Simulation summary

Formula & Space group & Method & Remark & Mixing energy relative to FrRbAg₂Te₂ and FrRbAg₂Se₂ in the P3̄m1 structure [meV/atom] \\
\hline
Ag₂RbFrTeSe & C2/m, no. 12 & hybrid DFT (HSE06) & doubtful: it includes the strain energy of another functional's geometry & 5.990 \\